{"formula": "1T-GeS2", "sg": "P-3m1", "xc": "PET-OMat-S (machine-learned potential)", "remark": "doubtful: it includes the strain energy of another functional's geometry", "formation energy [eV per atom]": -0.19, "experimental value": "GeS2 (phase not stated): formation enthalpy -125.4 kJ/mol (298 K)"}
{"formula": "face-centered cubic gold", "case": "+2.4% strain along the [110] axis, no transverse cell relaxation", "xc": "r2SCAN", "remark": "doubtful: the k-mesh, or the interpolation on it, may be too coarse", "strain energy [meV per atom]": 3.622, "uniaxial stress (+ tensile, − compressive) [GPa]": 2.980}
{"formula": "γ-MoNi₃", "case": "(010)-plane biaxial strain: +1.2%", "xc": "SOGGA11", "near-Fermi-level density of states (DOS, window half-width ≈ 0.2 eV) [states/eV per atom]": 0.767}
{"formula": "MgZrTe₂", "sg": "P6₃/mmc, no. 194", "xc": "SOGGA11", "remark": "without LO-TO splitting", "highest phonon wavenumber at q = 0 (without LO–TO splitting) [cm⁻¹]": 291}
{"formula": "BaZnSb₂", "sg": "P4/nmm, no. 129", "xc": "r²SCAN+rVV10", "remark": "doubtful: it includes the strain energy of another functional's geometry", "formation energy [eV per atom]": -0.74}
{"formula": "Ti₅Cd₃", "sg": "Cmmm, no. 65", "xc": "PET-OMat-S (machine-learned potential)", "Voigt–Reuss–Hill shear modulus [GPa]": 35.60, "VRH Young's modulus [GPa]": 94.19, "Hill-averaged Poisson ratio": 0.323, "polycrystalline longitudinal elastic wave velocity vl [km/s]": 4.587, "transverse sound velocity vt of the polycrystalline aggregate [km/s]": 2.346, "elastic-constant Debye temperature TD [K]": 295.8}
{"formula": "In₆S₂Se₂Te₅", "sg": "C2/m, no. 12", "case": "using the Sb₆S₂Se₂Te₅ cell parameters", "xc": "LDA", "near-Fermi-level density of states (DOS, window half-width ≈ 0.4 eV) [states/eV per atom]": 0.320}
{"formula": "Ag₃Pd₂Sn", "sg": "C2, no. 5", "case": "under 7.5 GPa", "xc": "HSE06", "near-Fermi-level density of states (DOS, window half-width ≈ 0.2 eV) [states/eV per atom]": 0.269}
{"formula": "ScSH", "sg": "P6̄m2, no. 187", "xc": "PBEsol", "Voigt–Reuss–Hill shear modulus [GPa]": 93.67, "VRH Young's modulus [GPa]": 221.4, "elastic constant C11 [GPa]": 243.0, "elastic constant C12 [GPa]": 65.57, "elastic constant C13 [GPa]": 42.77}
{"formula": "Ag₅Au₂", "sg": "I4/mmm, no. 139", "case": "(100)-plane biaxial strain: +1%", "xc": "PBEsol", "strain energy [meV per atom]": 2.256, "average in-plane stress (tensile positive) [GPa]": 2.123}
{"formula": "CsHI₂", "sg": "I4/mcm, no. 140", "case": "-1.5% [100] uniaxial strain", "xc": "r²SCAN+SOC", "average volume per atom [A^3/atom]": 42.8}
{"formula": "Ti₆Nb₃FeRu₂", "sg": "Cmmm, no. 65", "case": "-4.5% [100] uniaxial strain", "xc": "r²SCAN+SOC", "theoretical energy band gap [eV]": 0.00}